trigonal TiPBr (space group P3m1, no. 156) by PBE+D3(BJ) → lowest ω_opt(Γ) (< 0 if imaginary) 118.6 cm-1
CuSbSe2 (space group P3m1) by AM05 → near-Fermi-level density of states (DOS, window half-width ≈ 0.2 eV) 0.425 states/eV per atom, avg. Fermi velocity vF 4.222 10⁵ m/s
RuCo2PtSi8 (space group Pmmm) by GGA-PBEsol → near-Fermi-level density of states (DOS, window half-width ≈ 0.4 eV) 0.338 states/eV per atom
In8TeSSe6 (space group P3m1) by r2SCAN+rVV10 → conduction-band effective mass 0.12 m₀
tetragonal ordered W0.75Mo0.25O3 (space group I4mm, no. 107), (001) plane strained biaxially by -1.2% by GGA-PBEsol (remark: doubtful) → conduction-band effective mass 0.24 m₀
NaPb3 (space group P4/mmm), -1.5% biaxial strain in the (110) plane by r²SCAN → mean in-plane stress σ∥ (positive = tensile) -0.448 GPa
Nb2Cd3Sb4 (space group P-43m) by MACE-MPA-0 (machine-learned potential) → longitudinal sound velocity vl (polycrystalline) 3.549 km s⁻¹, vt (polycrystal) 1.592 km s⁻¹, elastic-constant Debye temperature TD 171.9 K
tetragonal ordered PbS0.5Te0.5 (space group P4/mmm, no. 123) by PBE+U → V/N 31.5 Å³/atom